Calculated properties

With RPBE on rescaled r2SCAN geometries, we obtain for an additional B atom in a-W$_{2}$N (single cell, highest saddle of the easiest percolating path, local environment W(1.99), W(2.09), W(2.16), W(2.21) Å, no ZPE) (remark: not checked against measurements; for H in metallic glasses such barriers are mostly above the measured ones; a learned potential made the glass) an activation energy of permeation (per atom, from α-rhombohedral B) of 1.86 eV.
Calculations on an additional O atom in a-Ni$_{50}$Ta$_{50}$ (single-cell result, rate-determining transition state of the easiest path percolating through the periodic cell, local environment Ni 1.87, Ta 2.01, Ta 2.05, Ta 2.12 Å, without zero-point energy) with RPBE on rescaled r2SCAN geometries (remark: not checked against measurements; for H in metallic glasses such barriers are mostly above the measured ones; a learned potential made the glass) yield an activation energy of permeation (per atom, from triplet O2 gas) of -1.36 eV.